DFT results

Co2FeMn (space group Imm2), -2.4% biaxial strain in the (001) plane by MEAM (force field) -> strain energy 15.79 meV atom⁻¹, average in-plane normal stress (+ tensile, − compressive) -9.656 GPa
Fe4Co3Pt (space group Cmmm), +2% uniaxial strain along [010] by MACE-MPA-0 (machine-learned potential) -> strain energy 1.351 meV atom⁻¹, σ_uniaxial (tensile > 0) 1.668 GPa
GeS (space group R3m), +1.5% biaxial strain in the (0001) plane by DFT-PBE -> strain energy 2.939 meV atom⁻¹, average in-plane normal stress (+ tensile, − compressive) 1.476 GPa
Ti4Pb2O9F2 (space group C2/m), +1.12% shear strain between [010] and [100] by DFT-PBEsol -> strain energy 0.281 meV atom⁻¹, shear stress 0.651 GPa
MoSiC2 (space group R3m), +1.2% biaxial strain in the (10-10) plane by PET-MAD-S 1.6 (machine-learned potential) -> strain energy 3.932 meV atom⁻¹, average in-plane normal stress (+ tensile, − compressive) 4.781 GPa
Ni3Pt3Fe2 (space group Cmmm), +3% uniaxial strain along [010], other dimensions held by MACE-MPA-0 (machine-learned potential) -> strain energy 11.50 meV atom⁻¹, σ_uniaxial (tensile > 0) 8.996 GPa
TiSiO4 (space group P2), +1% biaxial strain in the (010) plane by MACE-MPA-0 (machine-learned potential) -> strain energy 0.652 meV atom⁻¹, average in-plane normal stress (+ tensile, − compressive) 0.655 GPa
In2Ga2AlSb5 (space group Imm2), +3% biaxial strain in the (001) plane by DFT-PBE (remark: doubtful) -> strain energy 10.92 meV atom⁻¹
GeSi3O8 (space group P2/m), +2% biaxial strain in the (010) plane by rigid-ion Morse (force field) -> strain energy 8.178 meV atom⁻¹, average in-plane normal stress (+ tensile, − compressive) 7.242 GPa
Sn4Ge9Si3 (space group Cm), -3% biaxial strain in the (100) plane, other dimensions held by DFT-PBE -> strain energy 22.36 meV atom⁻¹, average in-plane normal stress (+ tensile, − compressive) -4.845 GPa
MoWSe2Te2 (space group P-6m2), +2.4% biaxial strain in the (0001) plane by DFT-PBE (remark: doubtful: it includes the strain energy of another functional's geometry) -> strain energy -18.01 meV atom⁻¹
GeHf3O8 (space group C2), +1.12% shear strain between [001] and [010] by hybrid DFT (HSE06) (remark: doubtful: it includes the strain energy of another functional's geometry) -> strain energy 0.263 meV atom⁻¹
TiBaO3 (space group C2221), +1.6% biaxial strain in the (001) plane by PET-OMAD-S+D3(BJ) (machine-learned potential) -> strain energy 5.752 meV atom⁻¹, average in-plane normal stress (+ tensile, − compressive) 4.399 GPa
AsMn2SbO6 (space group R3m), +1.5% biaxial strain in the (0001) plane by PET-OMat-S (machine-learned potential) -> strain energy 3.741 meV atom⁻¹, average in-plane normal stress (+ tensile, − compressive) 2.889 GPa
Al2PAs (space group Cm), +1% uniaxial strain along [100] by GFN1-xTB (tight binding) -> strain energy 0.697 meV atom⁻¹, σ_uniaxial (tensile > 0) 1.040 GPa
Na3As-type Rb3As, +2% biaxial strain in the (0001) plane by DFT (r2SCAN) -> strain energy 3.187 meV atom⁻¹, average in-plane normal stress (+ tensile, − compressive) 0.568 GPa
Ge3Si3N8 (space group C2), +4.5% biaxial strain in the (100) plane by DFT-PBEsol -> strain energy 39.58 meV atom⁻¹, average in-plane normal stress (+ tensile, − compressive) 13.73 GPa
NdPd2Si2 (space group I4/mmm), +2.4% biaxial strain in the (001) plane, other dimensions held by SevenNet-0 (machine-learned potential) -> strain energy 16.41 meV atom⁻¹, average in-plane normal stress (+ tensile, − compressive) 5.767 GPa
SnGe2Si2 (space group Cm), +0.5% biaxial strain in the (001) plane by GFN1-xTB (tight binding) -> strain energy 0.437 meV atom⁻¹, average in-plane normal stress (+ tensile, − compressive) 0.565 GPa
Al4P3As (space group Cm), +1.2% biaxial strain in the (001) plane by MACE-MPA-0 (machine-learned potential) -> strain energy 2.697 meV atom⁻¹, average in-plane normal stress (+ tensile, − compressive) 1.681 GPa
monoclinic ZrO2 (space group P21/c), +1.5% uniaxial strain along [010], other dimensions held by rigid-ion Morse (force field) -> strain energy 4.221 meV atom⁻¹, σ_uniaxial (tensile > 0) 7.523 GPa
Nb3WS8 (space group P-6m2), -1% biaxial strain in the (0001) plane by PBE+D3(BJ) -> strain energy 3.263 meV atom⁻¹, average in-plane normal stress (+ tensile, − compressive) -2.604 GPa
MgZn4O5 (space group Cm), +1% biaxial strain in the (100) plane by DFT-PBEsol -> strain energy 1.270 meV atom⁻¹, average in-plane normal stress (+ tensile, − compressive) 1.852 GPa
RuWO5 (space group Amm2), +1.5% biaxial strain in the (100) plane by DFT (r2SCAN) (remark: doubtful: it includes the strain energy of another functional's geometry) -> strain energy 5.380 meV atom⁻¹